Task: estimate the r²SCAN result for hexagonal Sc3Mg3Pd2Pt (P-62m, No. 189).
Answer: interband ε2 (3 eV) 8.0 and interband ε2 (5 eV) 6.4

Task: estimate the r2SCAN+U result for orthorhombic NaCu3F6 (Cmmm, No. 65).
Answer: interband ε2 (0.5 eV) 1.4, interband ε2 (0.75 eV) 0.38, interband ε2 (1 eV) 0.04, interband ε2 (1.25 eV) 0.00, interband ε2 (1.5 eV) 0.00 and interband ε2 (2 eV) 0.22

Q: What does r²SCAN give for orthorhombic Cu2PdSn (Pmmn, No. 59)?
A: The interband ε2 (3 eV) is 13 and the interband ε2 (5 eV) is 7.1.

Task: estimate the r²SCAN result for tetragonal SmCu2Sn2 (P4/nmm, No. 129).
Answer: interband ε2 (0.5 eV) 61, interband ε2 (0.75 eV) 30, interband ε2 (1 eV) 19, interband ε2 (1.25 eV) 18, interband ε2 (1.5 eV) 19 and interband ε2 (2 eV) 22

Task: estimate the r²SCAN result for orthorhombic Mg5Pd6Sn (Cmmm, No. 65).
Answer: interband ε2 (3 eV) 7.2 and interband ε2 (5 eV) 4.9

Task: estimate the r²SCAN result for orthorhombic Ag4Au3Sn (Immm, No. 71).
Answer: interband ε2 (0.5 eV) 56, interband ε2 (0.75 eV) 51, interband ε2 (1 eV) 37, interband ε2 (1.25 eV) 26, interband ε2 (1.5 eV) 19 and interband ε2 (2 eV) 7.8

Q: What does r²SCAN give for Sc2IrAuC (P4/mmm)?
A: The interband ε2 (3 eV) is 8.8 and the interband ε2 (5 eV) is 10.

Q: What does r²SCAN give for Cu7Ag (P4/mmm)?
A: The interband ε2 (3 eV) is 6.5 and the interband ε2 (5 eV) is 6.3.

Q: What does r²SCAN give for hexagonal SrZn2Ga3 (P6/mmm, No. 191)?
A: The interband ε2 (3 eV) is 14 and the interband ε2 (5 eV) is 4.0.

Task: estimate the r²SCAN result for orthorhombic TaRhGe (Pnma, No. 62).
Answer: interband ε2 (0.5 eV) 39, interband ε2 (0.75 eV) 41, interband ε2 (1 eV) 33, interband ε2 (1.25 eV) 34, interband ε2 (1.5 eV) 37 and interband ε2 (2 eV) 24

Q: What does r²SCAN give for tetragonal HfPt9Ga2 (P4/mmm, No. 123)?
A: The interband ε2 (0.5 eV) is 23, the interband ε2 (0.75 eV) is 26, the interband ε2 (1 eV) is 27, the interband ε2 (1.25 eV) is 26, the interband ε2 (1.5 eV) is 25 and the interband ε2 (2 eV) is 33.

Task: estimate the r²SCAN result for tetragonal Ti2NbAlC (P4/mmm, No. 123).
Answer: interband ε2 (0.5 eV) 69, interband ε2 (0.75 eV) 46, interband ε2 (1 eV) 30, interband ε2 (1.25 eV) 21, interband ε2 (1.5 eV) 17 and interband ε2 (2 eV) 16

Q: What does r²SCAN give for Cr3Si-type Mo3Si?
A: The interband ε2 (0.5 eV) is 84, the interband ε2 (0.75 eV) is 41, the interband ε2 (1 eV) is 32, the interband ε2 (1.25 eV) is 32, the interband ε2 (1.5 eV) is 28 and the interband ε2 (2 eV) is 33.

Task: estimate the r²SCAN result for triclinic CaAu6Al3 (P1, No. 1).
Answer: interband ε2 (3 eV) 8.6 and interband ε2 (5 eV) 4.7

Q: What does r²SCAN give for orthorhombic YNi5Al7 (Imm2, No. 44)?
A: The interband ε2 (0.5 eV) is 112, the interband ε2 (0.75 eV) is 63, the interband ε2 (1 eV) is 45, the interband ε2 (1.25 eV) is 34, the interband ε2 (1.5 eV) is 24 and the interband ε2 (2 eV) is 16.

Task: estimate the r²SCAN result for tetragonal PdAgAu2 (P4/mmm, No. 123).
Answer: interband ε2 (0.5 eV) 45, interband ε2 (0.75 eV) 18, interband ε2 (1 eV) 18, interband ε2 (1.25 eV) 18, interband ε2 (1.5 eV) 17 and interband ε2 (2 eV) 12